* In$_{2}$O$_{2}$Se$_{2}$Zn (space group C2, #5): SevenNet-0 (machine-learned potential) (remark: without LO-TO splitting) highest optical phonon frequency at Γ 437 1/cm
* InNiScZn (space group F$\bar{4}$3m, #216): MACE-MPA-0 (machine-learned potential) (remark: without LO-TO splitting) highest optical phonon frequency at Γ 205 1/cm
* Ga$_{5}$P$_{4}$Sb (space group R3m, #160): r2SCAN meta-GGA (remark: without LO-TO splitting) highest optical phonon frequency at Γ 379 1/cm
* HfNNb$_{2}$ (space group P4/nmm, #129), (001)-plane biaxial strain: +3%, cell clamped out of plane: HSE06 hybrid DFT (remark: without LO-TO splitting) highest optical phonon frequency at Γ 523 1/cm
* SeSi$_{2}$TeZr$_{2}$ (space group P4mm, #99), (110)-plane biaxial strain: +2%, cell clamped out of plane: PET-OMAD-S (machine-learned potential) (remark: without LO-TO splitting) highest optical phonon frequency at Γ 308 1/cm
* GeNi$_{7}$ (space group Fm$\bar{3}$m, #225), (001)-plane biaxial strain: +3.6%, cell clamped out of plane: r2SCAN meta-GGA (remark: without LO-TO splitting) highest optical phonon frequency at Γ 267 1/cm
* Mg$_{2}$SeTe$_{3}$Zn$_{2}$ (space group P$\bar{4}$m2, #115): DFT (PBEsol) (remark: without LO-TO splitting) highest optical phonon frequency at Γ 309 1/cm
* BeS (space group P4$_{2}$/mnm, #136), (001) plane strained biaxially by +1.5%: DFT (PBEsol) (remark: without LO-TO splitting) highest optical phonon frequency at Γ 618 1/cm
* C$_{4}$MoSnW$_{2}$ (space group P3m1, #156): r2SCAN meta-GGA (remark: without LO-TO splitting) highest optical phonon frequency at Γ 726 1/cm
* CuAl4InO8 (space group R3m), on the lattice of CuAl4GaO8: r2SCAN meta-GGA (remark: without LO-TO splitting) highest optical phonon frequency at Γ 817 1/cm
* Ga$_{2}$Mg$_{3}$Rh (space group Immm, #71), uniaxial strain ε = +1% along [100]: HSE06 hybrid DFT (remark: doubtful: it relaxed to a cell whose proportions differ from the given one's by over 8%; without LO-TO splitting) highest optical phonon frequency at Γ 289 1/cm
* Cd2Fe3Si (space group R-3m): SevenNet-0 (machine-learned potential) (remark: without LO-TO splitting) highest optical phonon frequency at Γ 383 1/cm
* D022 Al$_{3}$V, (110) plane strained biaxially by +1%: DFT-LDA (remark: without LO-TO splitting) highest optical phonon frequency at Γ 400 1/cm
* AlNiSb (space group F$\bar{4}$3m, #216): optPBE-vdW (remark: without LO-TO splitting) highest optical phonon frequency at Γ 222 1/cm
* Cd$_{3}$Nb (space group Pm$\bar{3}$m, #221): N12 (remark: without LO-TO splitting) highest optical phonon frequency at Γ 182 1/cm
* Sc$_{2}$Te (space group I4/mmm, #139), (001) plane strained biaxially by -3%: PET-OMat-S (machine-learned potential) (remark: without LO-TO splitting) highest optical phonon frequency at Γ 299 1/cm